Simulation summary

Q: What does r2SCAN give for MoZn (space group I4/mmm) (-2% biaxial strain in the (100) plane)?
A: The lattice constant c is 11.69 Å, the density is 9.259 g/cm³, the mean distance to the nearest neighbour is 2.605 Å, the shortest distance from Zn to its first shell of neighbours is 2.594 Å, the longest distance from Zn to its first shell of neighbours is 3.150 Å and the strain normal to the (100) plane is 1.521 %.

Task: estimate the r2SCAN result for the Li-Mg-Cd-Bi compound Li2MgCdBi2 (space group P-4m2) (remark: doubtful: the gap is so narrow that the bands may be inverted).
Answer: mean electron effective mass 0.02 m_e

Q: What does r2SCAN+rVV10 give for Tl2SnF2Cl4 (space group C2/m) (+1% isotropic strain within the (001) plane)?
A: The hole mass (harmonic mean over directions) is 0.751 m_e, the energy relative to the unstrained cell is 0.116 meV/atom and the mean in-plane stress, positive in tension is 0.194 GPa.

Q: What does PBEsol give for ordered Ba0.5Ca0.5Pb2 (space group Pnma) (+4.5% isotropic strain within the (010) plane)?
A: The density of states within about 0.4 eV of the Fermi level is 0.560 states/eV per atom, the energy relative to the unstrained cell is 23.12 meV/atom and the mean in-plane stress, positive in tension is 2.169 GPa.

Q: What does r2SCAN+rVV10 give for Sc4FeSeS2 (space group P2/m)?
A: The density of states within about 0.2 eV of the Fermi level is 0.164 states/eV per atom.

Task: estimate the LAK result for the iridium aluminum oxide IrAlO4 (space group Pmmn) (remark: doubtful: it includes the strain energy of another functional's geometry).
Answer: energy relative to the I41md order 4.269 meV/atom

Q: What does PBEsol give for ZrTlAl2 (space group P4/mmm)?
A: The elastic constant C33 is 139.8 GPa, the elastic constant C44 is 41.52 GPa and the Poisson's ratio (Hill average) is 0.351.

Task: estimate the LAK result for a sheet of CrOCl (+1% uniaxial strain in its plane, at right angles to a shortest lattice vector, other dimensions held).
Answer: net magnetic moment 1.00 μB/atom